rubidium thallium cadmium selenide RbTlCdSe2 (C2/m, no. 12) / r2SCAN+rVV10 / enthalpy of formation: -0.85 eV atom⁻¹
barium yttrium uranium oxide Ba4YU3O12 (C2/m, no. 12) / r2SCAN+U / enthalpy of formation: -3.50 eV atom⁻¹